Computed values

H1 O1 Rb1 in No. 62 by PBE0 -> computed Eg 5.7 eV
Si: the Si(001) surface with 1 Cl, 1 P and 4 H added, structure d32396 by r²SCAN -> energy relative to the starting structure -1.28 eV
NiAs-type MgPo by HSE06 -> computed Eg 0.9 eV
Ba4RhPdAg2 in Pm by r²SCAN -> net magnetization 0.0 μB per atom